DFT results

Al$_{2}$GaN$_{3}$ [I4/mmm, No. 139], under an applied pressure of 20 GPa | DFT-HSE06 | average volume per atom 8.1 Å3/atom
Zr$_{2}$CuN [R3m, No. 160] | DFT-PBEsol | bulk modulus K 151 GPa
Mo$_{3}$NbTi$_{4}$C$_{4}$ [R3m, No. 160] | PET-MAD-S 1.6 (machine-learned potential) (remark: doubtful: the cell is unstable against strain in DFT) | bulk modulus K 197 GPa
Zn$_{5}$HgS$_{3}$Se$_{3}$ [P3m1, No. 156] | PET-OMat-S+D3(BJ) (machine-learned potential) | bulk modulus K 65 GPa
Zn$_{5}$CdS$_{4}$Se$_{2}$ [P3m1, No. 156] | DFT (LDA) | hole effective mass m$_{h}$* harmonically averaged over directions 0.318 m0
HfZr4WN6 [P3m1] | PET-MAD-S 1.6 (machine-learned potential) | Voigt–Reuss–Hill shear modulus 156.9 GPa | isotropic Young's modulus in the Voigt–Reuss–Hill (VRH) scheme 385.2 GPa | C$_{11}$ 453.8 GPa | C$_{12}$ 121.2 GPa | C$_{13}$ 120.8 GPa | C$_{33}$ 488.6 GPa
B19 PtV, +4.5% [001] uniaxial strain, lateral dimensions fixed | DFT-PBEsol | electronic DOS in a window of about ±0.2 eV centered on the Fermi energy 1.054 states/eV per atom | average Fermi velocity 3.009 10⁵ m/s | energy relative to the unstrained structure 34.16 meV atom⁻¹ | uniaxial tensile stress (negative in compression) 16.48 GPa
EuMnCoP2 [I-4m2] | DFT-r2SCAN (remark: doubtful: it relaxed to a cell whose proportions differ from the given one's by over 8%) | formation enthalpy -0.93 eV atom⁻¹